First-principles data

When rhombohedral potassium lithium tantalum oxide (KLi₆TaO₆) (No. 166) (at 600 K) is calculated with r²SCAN, the median mean free path Λ of thermal energy carriers is 9.9 nm, the median group velocity vg of the heat carriers is 3.2 km/s and the median phonon lifetime (heat-carrying modes) is 3.6 ps. When monoclinic strontium tantalum oxynitride (No. 9) is calculated with r²SCAN, the average vibrational frequency of the strontium atoms is 129 cm-1, the average vibrational frequency of the tantalum atoms is 180 cm-1, the average vibrational frequency of the oxygen atoms is 394 cm-1 and the average vibrational frequency of the nitrogen atoms is 517 cm-1. We ran r²SCAN on tetragonal Ge1 Hg2 P4 Si1 (No. 82) and found that its mean on-site interatomic force constant (IFC) for Hg is 78 N/m, its mean on-site interatomic force constant (IFC) for Ge is 200 N/m, its mean on-site interatomic force constant (IFC) for Si is 226 N/m and its mean on-site interatomic force constant (IFC) for P is 181 N/m. We ran r²SCAN + SOC on YCuO3 (Pbcm) (remark: The undoped crystal's own electrons and holes change the coefficient by 10 μV/K or more up to 10¹⁸ per cm³ at 900 K, and the second set's often at heavier doping and lower temperature too. Those values hang on the gap, and on giving electrons and holes the same relaxation time. r2SCAN usually makes a gap too narrow. HSE06 gives these bands a gap of 2.53 eV) and found that its Sa (undoped, 900 K) is 214 μV/K, its intrinsic Sbb(900 K) is 556 μV/K and its Seebeck coefficient along c at zero doping and T = 900 K is -202 μV/K. When trigonal magnesium ruthenium fluoride (MgRuF₆) (No. 163) is calculated with r²SCAN (remark: without LO-TO splitting), the highest-frequency Γ mode without LO–TO splitting is 678 cm-1. We ran r²SCAN on cubic ordered Zr₀.₂₅Ti₀.₇₅N (No. 221) (at 300 K) and found that its median mean free path Λ of thermal energy carriers is 130 nm, its median group velocity vg of the heat carriers is 4.9 km/s and its median phonon lifetime (heat-carrying modes) is 26 ps. When anti-Ruddlesden–Popper Ba₄As₂O (No. 139) is calculated with r²SCAN and r²SCAN+rVV10 (remark: has imaginary modes), the high-frequency dielectric constant is 7.67, the refractive index n is 2.77, the optical anisotropy Δn is 0.101, the below-gap reflectance is 0.220, the electronic polarizability αe is 37.4 Å³ per formula unit and the highest infrared-active longitudinal optical mode frequency is 301 cm-1. When ZnSnAsP (Cc) is calculated with r²SCAN + SOC (remark: The undoped crystal's own electrons and holes change the coefficient by 10 μV/K or more up to 10¹⁸ per cm³ at 900 K, and the second set's often at heavier doping and lower temperature too. Those values hang on the gap, and on giving electrons and holes the same relaxation time. r2SCAN usually makes a gap too narrow. HSE06 gives these bands a gap of 1.14 eV), the intrinsic S(600 K) along the σ_max axis is -325 μV/K, the intrinsic S(900 K) along the σ_max axis is -210 μV/K, the undoped Seebeck coefficient along the second-best conducting direction at 600 K is -438 μV/K, the undoped Seebeck coefficient along the second-best conducting direction at 900 K is -280 μV/K, the undoped Seebeck coefficient along the third-best conducting direction at 600 K is -484 μV/K and the undoped Seebeck coefficient along the third-best conducting direction at 900 K is -309 μV/K. When rhombohedral barium zirconium borate (No. 167) is calculated with r²SCAN, the εs is 12.5. As measured, BaZr(BO3)2 (phase not stated) has a static permittivity of 7 (ceramic, commercial LTCC product). We ran r²SCAN+rVV10 on rhombohedral cadmium chloride (No. 166) and found that its average vibrational frequency of the cadmium atoms is 99 cm-1 and its average vibrational frequency of the chlorine atoms is 174 cm-1. We ran r²SCAN on tetragonal potassium borohydride and found that its high-frequency dielectric constant is 2.28, its ionic permittivity is 2.17, its refractive index n is 1.51, its optical anisotropy Δn is 0.006, its below-gap reflectance is 0.041 and its electronic polarizability αe is 5.12 Å³ per formula unit. In experiments on KBH4 (Fm-3m), the refractive index is 1.49 (at 589 nm). When Cs2GeCl6 (Fm-3m) (at 300 K) is calculated with r²SCAN+rVV10, the frequency at 50% cumulative lattice thermal conductivity is 33 cm-1 and the frequency at 90% cumulative lattice thermal conductivity is 69 cm-1. When tetragonal copper indium aluminum selenide (Cu₂InAlSe₄) (No. 121) is calculated with HSE06 + SOC, the intrinsic carrier concentration at 600 K is 2.9e+14 cm⁻³ and the intrinsic carrier concentration at 900 K is 2.5e+16 cm⁻³. We ran r²SCAN on CaPtSi3 (I4mm) and found that its ρa(300 K) is 22 uOhm cm and its c-axis resistivity at 300 K is 28 uOhm cm. We ran r²SCAN on cubic Rh1 S1 Sb1 (No. 198) and found that its average vibrational frequency of the rhodium atoms is 188 cm-1, its average vibrational frequency of the antimony atoms is 162 cm-1 and its average vibrational frequency of the sulfur atoms is 289 cm-1. When monoclinic Ca1 O6 Si2 V1 (No. 15) is calculated with r²SCAN+U, the root-mean-square displacement of Ca along one axis at 0 K is 0.049 Å, the root-mean-square displacement of V along one axis at 0 K is 0.039 Å, the root-mean-square displacement of Si along one axis at 0 K is 0.040 Å and the root-mean-square displacement of O along one axis at 0 K is 0.055 Å.